First-principles data

Formula; Space group; Theory; Remark; Formation energy from the elements [eV/atom]
Li7AgO4; P-43m, No. 215; rSCAN; -; -1.61
WTaSeTe3; P3m1; PBE+D3(BJ); -; -0.27
NbMo3Te8; Pm, No. 6; PET-OMat-S (machine-learned potential); doubtful: it includes the strain energy of another functional's geometry; -0.28
Na2PdAs2; Cmcm; DFT (PBE); -; -0.44